Task: estimate the HSE06 result for the cubic Rb2S (1 1 0) surface (Rb2S-terminated, with Rb2S beneath, from the bulk band edges).
Answer: VBM depth below vacuum 4.00 eV

Task: estimate the HSE06 result for the (103) surface of InSbSe3 (Pnma) (ending in half a plane of Se over Se, In, Sb, Se, Sb, InSe, half a plane of Se and Se, from the bulk band edges).
Answer: VBM depth below vacuum 6.14 eV

Task: estimate the HSE06 result for the monoclinic BaPO3F (1 0 0) surface (P2_1/c, No. 14) (Ba-terminated, with O beneath, from the bulk band edges).
Answer: VBM depth below vacuum 6.72 eV

Q: What does HSE06 give for the rhombohedral Y2(CN2)3 (10-11) surface (R-3c, No. 167) (CN2-terminated, with N beneath, from the bulk band edges)?
A: The VBM depth below vacuum is 7.50 eV.

Task: estimate the HSE06 result for the monoclinic Sr4ScMoO8 (0 0 1) surface (P2/m, No. 10) (terminated by 2 O, with 2 Sr beneath, from the bulk band edges).
Answer: VBM depth below vacuum 2.95 eV

Q: What does r2SCAN give for the tetragonal CuBe2GaSe4 (1 1 0) surface (I-42m, No. 121) (Be2Se2-terminated, with CuGaSe2 beneath, from the bulk band edges)?
A: The VBM depth below vacuum is 5.52 eV.

Task: estimate the HSE06 result for the (31-42) surface of Sr6ScGa(BO3)6 (R-3) (ending in 2 O over Sr2B3O4, from the bulk band edges).
Answer: VBM depth below vacuum 6.84 eV

Q: What does HSE06 give for the tetragonal NaGdO2 (1 0 1) surface (I4_1/amd, No. 141) (Na-terminated, with O beneath, from the bulk band edges)?
A: The VBM depth below vacuum is 5.51 eV.